DFT results

Crystal & Symmetry & System & Method & Remark & Huang–Rhys factor on the q = +7 potential energy surface, starting from the q = +6 structure & 1D effective phonon energy ħΩ, charge +7, +7/+6 CCD [meV] & 1D effective phonon energy ħΩ, charge +6, +7/+6 CCD [meV] \\
\hline
InGaZnO4 & P2/m & P on O's site, with its cations ordered, on the O site with 3 In + 1 Zn neighbours at a mean 2.12 Å, net spin 0 μB at charge +7 and 1 μB at charge +6, in a metastable form at charge +7 & HISS & it has rearranged away from the named sites; one charge is never the lowest (negative U); an unsure charge correction; one vibration describes it poorly; such values missed their lab check & 110 & 12 & 16 \\